First-principles data

Task: estimate the r²SCAN+rVV10 result for CsBeGaI4 (No. 11).
Answer: average partial charge on cesium by Bader partitioning 0.83 e, average partial charge on beryllium by Bader partitioning 1.62 e, average partial charge on gallium by Bader partitioning 0.60 e and average partial charge on iodine by Bader partitioning -0.76 e

Task: estimate the r²SCAN+rVV10 result for C5H5O3N (P-1).
Answer: average partial charge on carbon by Bader partitioning 0.55 e, average partial charge on hydrogen by Bader partitioning 0.21 e, average partial charge on oxygen by Bader partitioning -1.08 e and average partial charge on nitrogen by Bader partitioning -0.55 e

Task: estimate the r2SCAN meta-GGA result for V2CrGa (No. 40).
Answer: average partial charge on vanadium by Bader partitioning 0.50 e, average partial charge on chromium by Bader partitioning 0.06 e and average partial charge on gallium by Bader partitioning -1.06 e

Q: What does r2SCAN meta-GGA give for Ca3Au8Sb3 (No. 12)?
A: The average partial charge on calcium by Bader partitioning is 1.48 e, the average partial charge on gold by Bader partitioning is -0.59 e and the average partial charge on antimony by Bader partitioning is 0.09 e.

Task: estimate the r²SCAN+rVV10 result for Eu2Cd2As3 (C2/m).
Answer: average partial charge on europium by Bader partitioning 1.36 e, average partial charge on cadmium by Bader partitioning 0.39 e and average partial charge on arsenic by Bader partitioning -1.17 e

Q: What does r2SCAN meta-GGA give for Th2Au3Zn (Imm2)?
A: The average partial charge on thorium by Bader partitioning is 1.77 e, the average partial charge on gold by Bader partitioning is -1.14 e and the average partial charge on zinc by Bader partitioning is -0.10 e.

Q: What does r2SCAN meta-GGA give for FrPtIO6 (No. 149)?
A: The average partial charge on francium by Bader partitioning is 0.95 e, the average partial charge on platinum by Bader partitioning is 1.66 e, the average partial charge on iodine by Bader partitioning is 3.44 e and the average partial charge on oxygen by Bader partitioning is -1.01 e.

Q: What does r2SCAN meta-GGA give for PdCuIn4 (No. 97)?
A: The average partial charge on palladium by Bader partitioning is -0.78 e, the average partial charge on copper by Bader partitioning is -0.26 e and the average partial charge on indium by Bader partitioning is 0.26 e.

Task: estimate the r2SCAN meta-GGA result for PdIrSbO6 (P-31c).
Answer: average partial charge on palladium by Bader partitioning 1.27 e, average partial charge on iridium by Bader partitioning 1.96 e, average partial charge on antimony by Bader partitioning 2.98 e and average partial charge on oxygen by Bader partitioning -1.04 e

Task: estimate the r²SCAN+rVV10 result for RbKHg2Cl6 (C2/c).
Answer: average partial charge on rubidium by Bader partitioning 0.87 e, average partial charge on potassium by Bader partitioning 0.84 e, average partial charge on mercury by Bader partitioning 0.90 e and average partial charge on chlorine by Bader partitioning -0.59 e

Task: estimate the r2SCAN meta-GGA result for La2MgPd4P3 (P-4m2).
Answer: average partial charge on lanthanum by Bader partitioning 1.60 e, average partial charge on magnesium by Bader partitioning 1.55 e, average partial charge on palladium by Bader partitioning -0.63 e and average partial charge on phosphorus by Bader partitioning -0.75 e

Q: What does r2SCAN meta-GGA give for La3Pt8In (No. 160)?
A: The average partial charge on lanthanum by Bader partitioning is 1.59 e, the average partial charge on platinum by Bader partitioning is -0.66 e and the average partial charge on indium by Bader partitioning is 0.56 e.